According to PET-OMAD-S (machine-learned potential), the (010) surface of IrRhPd2 [C2/m] (5.4 Å film) has a surface energy σ of 2.37 J/m2.
At the PBEsol level, the (001) surface plane of CrB-type YbSi (11.5 Å thick layer) (remark: doubtful) shows an electronic density of states near the Fermi level (within about 0.2 eV) of 0.244 states/eV per atom.